Calculated properties

harmonic transition-state theory on RPBE//rev-vdW-DF2 gives the reaction of adsorbed (CH3)3CNH2 with adsorbed O to give adsorbed (CH3)3CNH and adsorbed OH on Mo(110) pre-covered with 10.7 O atoms per nm² (1.12 nm² cell) (remark: the layer has a lower arrangement that the search missed; the layer rearranges into a higher form than its reference, and a lower one may exist; may be too fast, as any rise to the separated fragments isn't counted) a log10 of the forward rate coefficient in s⁻¹ per surface site at 200 °C, for unit coverages of the reactants of -0.8, a log10 of the forward rate coefficient in s⁻¹ per surface site at 300 °C, for unit coverages of the reactants of 1.5 and a log10 of the forward rate coefficient in s⁻¹ per surface site at 400 °C, for unit coverages of the reactants of 3.2. r2SCAN on HSE06 geometries predicts that the K–C complex (K(i)–C(Si)) in low quartz (silica) (charge 0, spin 1/2, about C1 symmetry, nucleus: O with 1 C at 1.37 Å, 1 Si at 1.64 Å and 1 K at 2.48 Å, 1.37 Å from the atom with the most spin) (remark: in a test radical the isotropic part was over 25% off the all-electron value) has an isotropic ¹⁷O hyperfine constant A_iso of -20.2 MHz and a ¹⁷O dipolar hyperfine coupling T (A∥ = a_iso + 2T) of -16.6 MHz.